Calculated properties

ScNiCuIn (F-43m)
functional: r2SCAN
average QTAIM charge of Sc: 1.52 e
average QTAIM charge of Ni: -0.84 e
average QTAIM charge of Cu: -0.59 e
average QTAIM charge of In: -0.09 e

CaCoP (P2$_{1}$3, cubic)
functional: r2SCAN
CIE L*: 78
CIE 1976 a* coordinate: -4
CIELAB b*: -2
chroma in the CIE L*a*b* colour space: 4